Calculated properties

PET-OMAD-S (machine-learned potential) run on Ca2MgBiAs (Cmc21, #36) finished: volume = 27 Å³/atom
HSE06 run on Li2GeSe3 (Imm2, #44) finished: volume = 24 Å³/atom
HSE06 run on NbPd2Al (P4/mmm), at 4 GPa finished: volume = 15 Å³/atom
LAK run on CdLa2SiO6 (R-3, #148) finished: volume = 13 Å³/atom